Computed values

DFT-r2SCAN run on CuI2Br (space group P2_1/m) finished: lattice parameter along the a axis = 4.121 Å, b-axis length = 12.14 Å, unit cell dimension c = 5.386 Å, crystallographic density Dx = 5.032 g/cc, mean distance to the closest neighbouring atom = 2.505 Å, β (conventional cell) = 103.3 deg
AM05 run on MnRu3Ir2 (space group P2/m) (remark: doubtful: it includes the strain energy of another functional's geometry) finished: formation energy per atom = 0.00 eV/atom
r²SCAN+SOC run on CuPd8Y3 (space group Cm) finished: density of states within about 0.4 eV of the Fermi energy = 0.492 states/eV per atom
DFT-r2SCAN run on Ba9K9Sb8Te (space group R3m), close pair finished: lattice parameter along the a axis = 15.65 Å, unit cell dimension c = 31.32 Å, minimum Te–Te separation = 5.078 Å
mBEEF run on Cd3Mg2S4Te(11-20) slab (space group R3m), 8.3 Å film finished: calculated Eg (direct) = 2.263 eV
MACE-MPA-0 (machine-learned potential) run on W2Sc2C3(001) slab (space group C2/m), 15.5 Å film finished: surface energy γ = 2.00 J/m2
DFT-r2SCAN run on AlGa3SiO8 (space group Cm), fluorine on the oxygen site (site 2 of 8), 1 in 16 finished: substitution energy E_sub = 1.96 eV
SOGGA11 run on Ti4Cu2Al3Pt (space group Amm2) (remark: doubtful: it includes the strain energy of another functional's geometry) finished: mixing enthalpy with respect to I4mm Ti2CuAl2 and I4mm Ti2CuPt2 = -30.23 meV atom⁻¹